Mg2CdZnO4 (space group I-42m)
functional: PBEsol
volume per atom: 12.8 A^3/atom

scandium tantalate (ScTaO4) (space group Pmn2_1)
functional: SevenNet-0+D3(BJ) (machine-learned potential)
volume per atom: 19.8 A^3/atom

Cd4ZrTiO8 (space group P222_1)
functional: r2SCAN
volume per atom: 13.8 A^3/atom

Cs2Rb4Au6Sb3As (space group Pm)
functional: PBEsol
volume per atom: 32.2 A^3/atom